MgCr4Pd5Pt2 (P4/mmm) / r²SCAN / maximum atomic magnetic moment μ_max: 3.18 Bohr magnetons / magnetic polarization J: 0.00 T / abs(P(E_F)): 0.00 % / energy gain of the FM state over the most stable alternative spin configuration: -348 meV per magnetic atom
Eu2Pd3Ag14 (R-3m, rhombohedral) / r²SCAN / formation enthalpy: -0.2 eV/atom
AuTa14C7S14 (R-3, rhombohedral) / r²SCAN / formation enthalpy: -1.0 eV/atom
Ru3BiSb5(010) (Pc, monoclinic) / r²SCAN (remark: on (010), next to Ru) / dissociative adsorption barrier of gas-phase H2 (r2SCAN): 0.3 eV / dissociation barrier of adsorbed H2 (r2SCAN): 0.95 eV / H2 dissociation TS energy (r2SCAN): 0.30 eV / r2SCAN final-state (FS) energy of H2 split into neighbouring adsorbates: 0.15 eV
LiAlSi2As4 (I-4, tetragonal) / the study of doping limits (r2SCAN, against HSE06's band edges) / p-type doping limit above the VBM: 0.46 eV / n-type doping limit below the CBM: 0.53 eV / minimum of the electron and hole doping limits: 0.46 eV
CsRb2VSe3S (Cmc21, orthorhombic) / r2SCAN+rVV10 / incompressibility: 19 GPa
Nb5C4N (I4/m, tetragonal) / r²SCAN / net magnetic moment μ: 0.0 μ_B/atom
Y2MgGeO6 (P21/c, monoclinic) / HSEsol / volume: 11 Å3/atom